(10-10) surface of β-phase Si3N4, originally clean, then O-substituted (2 N replaced by 3 O, 6.0 per nm²), recoil ejection of SiO3 from the surface, kick along the outward normal to the group SiO3 as a whole with ligands that it shared with its neighbours, which has 1 Si-O and 3 O-Si bonds to the surface and whose Si lies 2.42 Å below the highest atom, 1.32 nm² cell at 0 K, one trajectory after a recoil of 29.67 eV, the departing fragment being the kicked atoms with any ligands that hung on them, less any that have broken away by r2SCAN molecular dynamics => greatest force pulling the departing fragment back 11.97 eV/Å, rise of the departing fragment at the greatest force 0.62 Å
V_O complex with 2 N replacing 2 neighboring O, near the a-Al2O3/a-InGaZnO4 interface, within non-crystalline Al2O3, 5.1 Å from interface no. 1 by TASK (remark: one site in one model; a metastable level in HSE06; the defect moves or rebonds away from this site; includes a wider rearrangement of the stack; an unsure charge correction; the same calculation in HSE06 missed its lab check) => transition level above valence band of amorphous InGaZnO4 (+5/+4) 1.04 eV
cubic yttrium oxide [Ia-3], defect pair of a H interstitial defect and an O self-interstitial, charge -1, C1 symmetry, local vibrational mode: the 3rd highest of 5, a bend or wag of H across its bond to O by r2SCAN => harmonic wavenumber 772 cm-1, harmonic wavenumber (¹⁸O in place of ¹⁶O at the defect's O) 769 cm-1, harmonic wavenumber (¹⁸O in place of ¹⁶O at an O 2.44 Å from the defect's O) 770 cm-1
ordered Hf0.5Zr0.5O2 [Pc], defect pair of N substituting for O and Ta substituting for Hf, polar orthorhombic phase, Hf and Zr in alternate (001) planes, charge 0, on the O site with 2 Hf at 2.13 to 2.25 Å and 2 Zr at 2.13 to 2.26 Å, atom: Ta with 1 N at 1.97 Å and 6 O at 1.98 to 2.22 Å, part of the defect by r2SCAN => Bader charge of Ta (ground state) 2.85 e